According to DFT (PBEsol), the silver-containing Σ = 3 (111)[1-10] symmetrical tilt (coherent twin) boundary in face-centred cubic Rh (1.33 solute atoms per nm²) (remark: the same calculation in r2SCAN missed its lab check) has a segregation energy from its most stable site in bulk Rh (negative if bound) (most stable site) of -0.09 eV.